{"formula": "cubic lutetium pyrogermanate", "case": "(110) facet", "xc": "DFT (r2SCAN)", "valence band maximum below the vacuum level [eV]": 6.16}
{"formula": "magnesium gallium selenide", "sg": "Pnnm", "xc": "r2SCAN+rVV10", "magnetic moment per atom [μ_B/atom]": 0.00}